DFT results

Compound  Case  Theory  Remark  ΔγGB (specific resistance change from the clean GB) [fΩ m²]  Areal resistance [fΩ m²]  Mean electron reflectivity [%]  Landauer conductance divided by cross-sectional area [×10¹⁵ S/m²]
H impurity at the bcc W Σ5 (310)[001] symmetric tilt GB  interstitial, 6.3 solute atoms per nm²  r2SCAN + Landauer transport  this method missed its lab check on pure metals' clean boundaries; the functionals differ widely on the added resistance; may not be converged  0.050  1.19  50.8  0.4284
Ti at the fcc Cu Σ7 (111) twist GB  substituting for Cu, 2.58 solute atoms per nm²  LAK + Landauer transport  the same calculation in r2SCAN missed its lab check on pure metals' clean boundaries; the solute changed the boundary's structure; may not be converged  0.332  0.437  32.7  0.7495
Mg-decorated Σ5 (210)[001] symmetric tilt GB in face-centred cubic Al  substituting for Al, 2.8 solute atoms per nm²  PBEsol + Landauer transport  the same calculation in r2SCAN missed its lab check on pure metals' clean boundaries; may not be converged  0.108  0.494  42.4  0.8592
Cl at the Σ5(001) twist GB in fcc Ir  substituting for Ir, 2.71 solute atoms per nm²  PBEsol + SOC + Landauer transport  the same calculation in r2SCAN missed its lab check on pure metals' clean boundaries; may not be converged  0.146  0.758  59.3  0.7824
bcc Mo Σ9 (221)[1-10] symmetrical tilt grain boundary containing Sn  substituting for Mo, 1.12 solute atoms per nm²  PBEsol + Landauer transport  the same calculation in r2SCAN missed its lab check on pure metals' clean boundaries; may not be converged  -0.007  0.839  50.9  0.6075